Computed values

Calculations on Sb_Si in β-silicon nitride (P63/m, No. 176) (M_tot = 1 μ_B at q = -2, M_tot = 0 μ_B at q = -3) with DD-r²SCAN (remark: it has rearranged away from the named sites; one vibration describes it poorly; such values missed their lab check) yield a dimensionless Huang–Rhys coupling constant S for the defect relaxing in charge state -2 from its charge -3 geometry of 36, an effective phonon frequency ħΩ for charge state -2 in the -2/-3 configuration coordinate diagram of 41 meV, a dimensionless Huang–Rhys coupling constant S for the defect relaxing in charge state -3 from its charge -2 geometry of 23, an effective phonon frequency ħΩ for charge state -3 in the -2/-3 configuration coordinate diagram of 46 meV and an emission bandwidth at 0 K for hole capture by a center of charge -3 of 0.47 eV.
Calculations on a pair of neutral N and O atoms in vacuum (pair energy minus the sum of the isolated-atom energies, lowest state found) with scalar-relativistic MP2 (remark: not checked against measurements) yield a V(r = 0.05 Å) of 11574.8 eV, a V(r = 0.07 Å) of 7408.8 eV, a V(r = 0.1 Å) of 4439.1 eV, a V(r = 0.125 Å) of 3123.1 eV, a V(r = 0.15 Å) of 2290.2 eV and a V(r = 0.2 Å) of 1344.7 eV.
With RPBE//r²SCAN+rVV10, we obtain for the reaction CH3* + H* → CH4(g) (recombinative desorption) at two bonded surface atoms (Ga-CH3 and N-H) on otherwise clean GaN(10-10), with one Al atom in the nearest like top site that isn't bonded to the site (1.32 nm² slab cell) (remark: r2SCAN+rVV10 missed its lab check on barriers) a forward activation energy of 2.36 eV and an energy barrier of the reverse surface reaction, from adsorbed products of 1.14 eV.
With HSE06 on r²SCAN geometries, we obtain for silicon carbide (P63mc, No. 186) (4H, strained along the (11-20) normal, no Poisson relaxation) (remark: on a coarse k-mesh that may miss the band edges) a band gap at the r2SCAN maximum stress of 0.70 eV.
Calculations on (Al,Si):HfO2, tetragonal P42/nmc, 12.5% Al plus 6.25% Si cation-site substitution with compensating vacancies on 3.12% of O sites (fully relaxed, single Hf26Al4Si2O62 SQS) with HSE06 (remark: the same calculation in r2SCAN+rVV10 missed its lab check; the tetragonal cell is distorted, and is tetragonal only on average) yield an ε_r^S (static, mean) of 24.8, a smallest principal value of ε_r^S (static) of 17.8, an ε_2^S (static, ε_1^S ≤ ε_2^S ≤ ε_3^S, principal values) of 24.0 and a largest principal low-frequency dielectric constant, clamped (fixed strain) of 32.7.
With HSE06-D3(BJ)//r²SCAN+rVV10, we obtain for the reaction Ru(PhEt)(Et-chd) → Ru(PhEt)* + Et-chd (Ru(PhEt)(Et-chd) = (1-ethyl-1,4-cyclohexadiene)(ethylbenzene)ruthenium) on amorphous Ta2O5 with 4.7×10¹⁴ OH/cm² (lateral cell area: 1.27 nm²) (remark: r2SCAN+rVV10 missed its lab check on barriers; a lower path may exist; a structure isn't fully relaxed; one patch of a glass that a learned potential made; the saddle may be that of another motion; the slab has a lower form) an activation energy from the adsorbed state of 2.85 eV and a ΔE‡ relative to the separated reactants of 1.15 eV.
With ωB97M-V/C-PCM//B3LYP-D4, we obtain for the aqueous reaction HF + H8OSi4 (SMILES O[SiH]1[SiH2][SiH2][SiH2]1) → SiHF(OH)(SiH2SiH2SiH3) (undissociated molecules at 1 mol/L in pure water, no explicit solvent) (remark: checked against only a few measurements) a reaction free energy at 25 °C of -159.9 kJ/mol.
With transition-state theory on rev-vdW-DF2//r²SCAN+rVV10, we obtain for H2O adsorbed on a full inhibitor layer of bis(dimethylamino)dimethylsilane (bound by SiMe2(NMe2)2 → SiC6H17N2* + ½ H2; 2.0 per nm²) on clean (110) surface of molybdenum (10 Pa gas pressure, 1.54 nm² cell) (remark: r2SCAN+rVV10 missed its lab check on layers' densities and losses; includes a rearrangement of the surface) a log10 θ_eq of the intact molecule at 250 °C, neglecting reactions of -10.9.
With harmonic transition-state theory on r²SCAN+rVV10//rev-vdW-DF2, we obtain for the reaction Ti(CH2)(CH3)Cp2* → Ti(CH3)Cp2* + CH2* on Al-terminated Al3Ti(110) (remark: the same calculation in rev-vdW-DF2 missed its lab check on barriers; may include the slab's own magnetism; no saddle was found on the path) a log10 of the rate constant of the forward reaction in s⁻¹ at 200 °C of 9.9, a log10 of the rate constant of the forward reaction in s⁻¹ at 300 °C of 10.9, a log10 of the rate constant of the forward reaction in s⁻¹ at 400 °C of 11.6 and a log10(k_rev/s⁻¹) at 300 °C, per site at unit coverages of 11.5.
With B2GP-PLYP-D3(BJ)//ωB97X-D3(BJ), we obtain for gaseous MgH(NHMe) (name: hydrido(methylamido)magnesium) (remark: not checked against measurements) a vertical ionization energy of 8.02 eV, an adiabatic ionization energy (AIE) of 7.73 eV, an adiabatic electron affinity of 0.16 eV and a vertical photodetachment energy of the anion of 0.68 eV.
Calculations on wurtzite-structure GaN containing 12.5 at.% zinc and 4.17 at.% molybdenum relative to total cations (fully relaxed, single Ga40Zn6Mo2N48 SQS, single domain) with PBEsol (remark: not checked against measurements; the gap is narrow, which makes responses unsure) yield a second-order elastic constant C11 of 311 GPa, a second-order elastic constant C12 of 125 GPa, a second-order elastic constant C13 of 93 GPa, a second-order elastic constant C33 of 328 GPa and a second-order elastic constant C44 of 79 GPa.
Calculations on an O atom (bonded to 2 Ga and 2 Zn; 2.66 Å from the defect) at an O vacancy holding one H (charge -1; as H on metal; the missing O was bonded to 2 Ga and 2 Zn; nearest metals Ga at 1.3 Å, Zn at 1.8 Å, Zn at 2.1 Å, Zn at 3.2 Å and Zn at 3.4 Å) in Ga-Zn-O in the amorphous phase (Ga:Zn at. ratio 1:1) with r²SCAN (remark: not checked against measurements; a learned potential made the glass; metals trap two of the electrons, and in HSE06 such forms are almost never as stable as charge +1; without the cell's charged background, about 0.2 eV higher per unit of positive charge; with the core hole its sign may differ) yield an O 1s binding energy shift in the initial-state approximation, relative to the O mean in the pristine film of 0.46 eV and an initial-state chemical shift of the O 1s XPS binding energy from the same atom's defect-free value of -0.14 eV.
Calculations on the reaction As2(g) → As2* (adsorption of a growth species) on bare GaAs (001) slab with a c(4×4)β surface reconstruction (1.28 nm² slab cell) with HSE06-D3(BJ)//r²SCAN+rVV10 (remark: not checked against measurements; a bond of the slab itself opens; includes a rearrangement of the surface) yield an adsorption energy (negative values indicate binding) of -1.54 eV.
Calculations on an extra N atom at an interstitial site in an m-HfO2(010) stack between TiN(001) electrodes, O-enriched by 7.5 per nm² (9.4×10¹³ defects/cm² in the electrode's outermost atomic layer at interface 1) with PBEsol (remark: one site in one model) yield a Bader charge on N of -0.92 e.
With r²SCAN, we obtain for Mg_Ga defect near the interface between amorphous HfO2 and the amorphous InGa3Zn2O8 beneath it (at a depth of 2.9 Å in amorphous InGa3Zn2O8 from interface 1) (remark: one site in one model; the same calculation in HSE06 missed its lab check) a defect level (0/-1) above E_V of a-InGa3Zn2O8 of 0.75 eV.
Calculations on an ordered monolayer of the carboxylic acid C13H26O2 (R-COOH → RCOO* + ½ H2, R = dodecyl) on pristine (110) facet of W with r²SCAN+rVV10 on rev-vdW-DF2 geometries (remark: not checked against measurements; a small difference, which magnifies errors; at one density or more, a carboxylate has bent over, and binds through its carbon too; at one density or more, a packing with broken molecules is lower, so the layer may not last) yield a reaction energy ΔE_r per molecule inserted into the monolayer (from 3.54 to 4.04 molecules/nm², negative if downhill) of -1.8 eV.
Calculations on a-W5Si3 (generated by melt quenching) with r²SCAN on PBEsol geometries (remark: a learned potential made the glass) yield a Fermi-level density of states of 0.51 states/(eV atom) and an energy above the I4/mcm crystal of 0.308 eV/atom.
With a collision-limit estimate on ωB97M-V//PBE0-D3(BJ), we obtain for the gas-phase reaction CoCp(C2Me2)(CO) → CoCp(C2Me2) + CO (C2Me2: 2-butyne) (remark: not checked against measurements; unsure, as CCSD(T) disagrees; a ground state's spin is unsure; at the collision or kT/h limit) a log10(k∞,max/s⁻¹) at 300 °C of 13.1 and a log10(k∞,max/s⁻¹) at 400 °C of 13.1.
With LC-ωPBE-D3(BJ)/SMD//B3LYP-D4 with no outer waters, we obtain for the aqueous conversion of [MoOF2(OH)(H2O)2] (distorted octahedral, doublet) to [MoOF2(OH)(H2O)] (trigonal bipyramidal, doublet) (equation balanced using liquid H2O) (remark: not checked against measurements; a structure keeps a stray imaginary mode) a standard Gibbs energy difference (products − reactants) at 25 °C of -1.8 kJ/mol.
With PBEsol on HSE06 geometries, we obtain for a nearest-neighbor Zn_Si–Al_Si pair in diamond cubic silicon (charge 0, spin 1/2, about Cs symmetry, nucleus: Si with 4 Si at 2.35 to 2.36 Å, 3.8 Å from the atom with the most spin, mean of 2 alike) (remark: the cell is far too small for this state; the isotropic part lacks core polarization) an A_iso(²⁹Si) of -4.39 MHz and an anisotropic ²⁹Si hyperfine constant b (A∥ = a + 2b) of -2.80 MHz.
Calculations on the gas-phase dissociative ionization e⁻ + C5Me5H → C10H15⁺ (SMILES [CH2]C1=C(C)C(C)C(C)=C1C) + H + 2 e⁻ (parent molecule: pentamethylcyclopentadiene) with PBE0-D3(BJ)//ωB97X-D3(BJ) yield an E_th (thermochemical, 0 K) of 10.16 eV.
Calculations on a free-standing wire, 1.05 nm across and running along [100], of nickel disilicide (Fm-3m, No. 225) (36 atoms/cell, cell formula Ni12Si24) with r²SCAN (remark: not checked against measurements) yield a formation energy per atom relative to the parent bulk crystal at 0 K of 0.472 eV/atom and an energy relative to bulk, normalised to the nominal surface area (T = 0 K) of 1.53 J m-2.
With PBEsol, we obtain for Nb–vacancy pair on the Al sublattice in niobium trialuminide (I4/mmm, No. 139) (TiAl3 prototype, Pearson symbol tI8) (remark: the same calculation in r2SCAN missed its lab check on diffusion in compounds) a migration barrier in the basal plane of 1.34 eV, an activation enthalpy of diffusion perpendicular to c, ΔH_f + ΔH_m, at stoichiometry and 300 °C of 4.70 eV, a basal-plane migration barrier relative to the lowest metastable state on the path of 0.57 eV, a migration energy E_m (∥ c) of 1.59 eV and an activation enthalpy for diffusion parallel to c, ΔH_f + ΔH_m, at stoichiometry and 300 °C of 4.96 eV.
Calculations on Hf0.5Zr0.5O2:Si (6.25 cat%) in the monoclinic P21/c phase (0% biaxial strain relative to the polar phase's (001) plane, lowest-energy orientation for this phase, one Hf15Zr15Si2O64 SQS cell) with LDA (remark: not checked against measurements; the monoclinic phase is strongly distorted) yield a min(a_pc, b_pc, c_pc) of 4.979 Å, a b_pc (a_pc ≤ b_pc ≤ c_pc) of 5.135 Å and a length of the longest pseudocubic cell edge of 5.227 Å.